First-principles data

1. TaNbO4 (space group I41/a): HSE06 calculated least direct gap 1.68 eV